{"compound": "Si", "system": "substitutional bismuth paired with substitutional zinc, charge 0, spin 1/2, about Cs symmetry, nucleus: Si with 4 Si at 2.35 to 2.36 Å, 6.05 Å from the atom with the most spin, mean of 2 alike", "method": "HSE06", "remark": "probably depends on the cell's size; the isotropic part lacks core polarization", "isotropic hyperfine constant a(²⁹Si) [MHz]": -6.24, "axial component b of the ²⁹Si hyperfine tensor (A∥ = a + 2b) [MHz]": -3.91}
{"compound": "3C-CSi", "system": "aluminum-for-silicon substitution paired with a boron-for-carbon substitution, 3C polytype, charge -1, spin 1/2, about C3v symmetry, nucleus: Si with 4 C at 1.86 to 1.90 Å, 4.89 Å from the atom with the most spin, mean of 3 alike", "method": "HSE06", "remark": "the isotropic part lacks core polarization", "isotropic hyperfine constant a(²⁹Si) [MHz]": -6.30, "axial component b of the ²⁹Si hyperfine tensor (A∥ = a + 2b) [MHz]": -1.35}
{"compound": "beta-N₄Si₃", "space_group": "P6₃/m, hexagonal", "system": "rhodium interstitial, charge -2, spin 1/2, about C3h symmetry, nucleus: Si with 4 N at 1.77 to 1.85 Å and 1 Rh at 2.47 Å, 2.47 Å from the atom with the most spin, mean of 3 alike", "method": "DD-PBE0 on HSE06 geometries", "remark": "this charge is never the stable one; the isotropic part lacks core polarization", "isotropic hyperfine constant a(²⁹Si) [MHz]": -36.5, "axial component b of the ²⁹Si hyperfine tensor (A∥ = a + 2b) [MHz]": -7.07}
{"compound": "tetragonal HfO₄Si", "space_group": "I4₁/amd, tetragonal", "system": "fluorine-for-oxygen substitution paired with an oxygen monovacancy, charge 0, spin 1/2, about Cs symmetry, nucleus: Si with 2 O at 1.69 Å, with the most spin", "method": "PBEsol on HSE06 geometries", "remark": "this charge is never the stable one; the isotropic part lacks core polarization", "isotropic hyperfine constant a(²⁹Si) [MHz]": -32.3, "axial component b of the ²⁹Si hyperfine tensor (A∥ = a + 2b) [MHz]": -53.9}
{"compound": "α-quartz O₂Si", "space_group": "P3₂21, trigonal", "system": "nitrogen-for-oxygen substitution paired with the sodium interstitial, charge -1, spin 1/2, about C1 symmetry, nucleus: Si with 4 O at 1.66 to 1.76 Å, with the most spin", "method": "HSE06", "remark": "this charge is never the stable one; the isotropic part lacks core polarization", "isotropic hyperfine constant a(²⁹Si) [MHz]": -824, "axial component b of the ²⁹Si hyperfine tensor (A∥ = a + 2b) [MHz]": -37.5}